Computed values

compound; space group; functional; result
Ca2Ni3GaGe4; P-4m2; DFT (r2SCAN); "average Ca Bader charge 1.39 e; average Ni Bader charge -0.44 e; average Ga Bader charge 0.15 e; average Ge Bader charge -0.40 e"
USeBr; P-1; r2SCAN+rVV10; "average U Bader charge 1.89 e; average Se Bader charge -1.19 e; average Br Bader charge -0.71 e"
C15H17NO2; P-1, No. 2; r2SCAN+rVV10; "average C Bader charge 0.16 e; average H Bader charge 0.08 e; average O Bader charge -1.24 e; average N Bader charge -1.33 e"
YCo2Ga3; P6/mmm; DFT (r2SCAN); "average Y Bader charge 1.64 e; average Co Bader charge -0.45 e; average Ga Bader charge -0.25 e"
CaPdGa2Ge; Imm2, No. 44; DFT (r2SCAN); "average Ca Bader charge 1.40 e; average Pd Bader charge -0.73 e; average Ga Bader charge -0.02 e; average Ge Bader charge -0.64 e"
CaZrAl4; F-43m, No. 216; DFT (r2SCAN); "average Ca Bader charge 1.23 e; average Zr Bader charge 1.05 e; average Al Bader charge -0.57 e"
CaCu2Al4; Pnma, No. 62; DFT (r2SCAN); "average Ca Bader charge 1.36 e; average Cu Bader charge -2.46 e; average Al Bader charge 0.89 e"
CsPuCl4; P21/c, No. 14; r2SCAN+U; "average Cs Bader charge 0.90 e; average Pu Bader charge 2.08 e; average Cl Bader charge -0.74 e"
PaCu4Si3; P4/mmm, No. 123; DFT (r2SCAN); "average Pa Bader charge 1.67 e; average Cu Bader charge -0.18 e; average Si Bader charge -0.31 e"
Mg14ZnAlO16; Pmmm, No. 47; DFT (r2SCAN); "average Mg Bader charge 1.74 e; average Zn Bader charge 0.81 e; average Al Bader charge 2.56 e; average O Bader charge -1.74 e"
MgPdAgGa; F-43m, No. 216; DFT (r2SCAN); "average Mg Bader charge 1.61 e; average Pd Bader charge -1.11 e; average Ag Bader charge -0.64 e; average Ga Bader charge 0.14 e"
SmAg2Ge2; I4/mmm; DFT (r2SCAN); "average Sm Bader charge 1.59 e; average Ag Bader charge -0.24 e; average Ge Bader charge -0.55 e"
Sc6Pd5Ge; P2/m, No. 10; DFT (r2SCAN); "average Sc Bader charge 1.59 e; average Pd Bader charge -1.59 e; average Ge Bader charge -1.59 e"
Na2BeSiS4; I-4; DFT (r2SCAN); "average Na Bader charge 0.87 e; average Be Bader charge 1.68 e; average Si Bader charge 2.69 e; average S Bader charge -1.53 e"
CaBi6V4O20; P-1, No. 2; DFT (r2SCAN); "average Ca Bader charge 1.65 e; average Bi Bader charge 2.03 e; average V Bader charge 2.25 e; average O Bader charge -1.14 e"
D019 Mg3Sn; -; DFT (r2SCAN); "average Mg Bader charge 1.10 e; average Sn Bader charge -3.30 e"
MgFeGe2O6; P21/c; r2SCAN+U; "average Mg Bader charge 1.77 e; average Fe Bader charge 1.51 e; average Ge Bader charge 2.46 e; average O Bader charge -1.37 e"
Sr2ZrPt7Ge3; I-4m2, No. 119; DFT (r2SCAN); "average Sr Bader charge 1.42 e; average Zr Bader charge 1.97 e; average Pt Bader charge -0.81 e; average Ge Bader charge 0.28 e"
CsSrPuBr6; P-31c, No. 163; r2SCAN+U; "average Cs Bader charge 0.89 e; average Sr Bader charge 1.60 e; average Pu Bader charge 1.96 e; average Br Bader charge -0.74 e"
Rb2TlSbCl6; P21/c, No. 14; r2SCAN+rVV10; "average Rb Bader charge 0.88 e; average Tl Bader charge 0.74 e; average Sb Bader charge 1.69 e; average Cl Bader charge -0.70 e"
Pd3Zn; Pmmn; DFT (r2SCAN); "average Pd Bader charge -0.19 e; average Zn Bader charge 0.56 e"
LaRhHg; Cmcm; DFT (r2SCAN); "average La Bader charge 1.44 e; average Rh Bader charge -1.01 e; average Hg Bader charge -0.42 e"
Ca3GaAlGe2; Imm2; DFT (r2SCAN); "average Ca Bader charge 1.37 e; average Ga Bader charge -1.12 e; average Al Bader charge 0.92 e; average Ge Bader charge -1.95 e"
TiSnO3; I4/m, No. 87; r2SCAN+rVV10; "average Ti Bader charge 2.29 e; average Sn Bader charge 1.45 e; average O Bader charge -1.25 e"
C6H8CaO7; C2/m; r2SCAN+rVV10; "average Ca Bader charge 1.66 e; average H Bader charge 0.48 e; average C Bader charge 0.54 e; average O Bader charge -1.25 e"
K2CeI2Cl4; C2/m, No. 12; r2SCAN+rVV10; "average K Bader charge 0.87 e; average Ce Bader charge 2.08 e; average I Bader charge -0.55 e; average Cl Bader charge -0.68 e"
K2Co3S4; Fddd, No. 70; DFT (r2SCAN); "average K Bader charge 0.82 e; average Co Bader charge 0.54 e; average S Bader charge -0.82 e"
FrPbSn; P4/nmm, No. 129; DFT (r2SCAN); "average Fr Bader charge 0.67 e; average Pb Bader charge -0.14 e; average Sn Bader charge -0.53 e"
Y4Pd15Sb; P4/mmm, No. 123; DFT (r2SCAN); "average Y Bader charge 1.74 e; average Pd Bader charge -0.51 e; average Sb Bader charge 0.67 e"
KTa3O6(TeO3)2; Pbcm; DFT (r2SCAN); "average K Bader charge 0.90 e; average Ta Bader charge 3.06 e; average Te Bader charge 2.44 e; average O Bader charge -1.25 e"
Ba2Ca6Ir; Fm-3m; DFT (r2SCAN); "average Ba Bader charge 0.62 e; average Ca Bader charge 0.43 e; average Ir Bader charge -3.84 e"
MnRhAs; P-62m; DFT (r2SCAN); "average Mn Bader charge 0.97 e; average Rh Bader charge -0.44 e; average As Bader charge -0.52 e"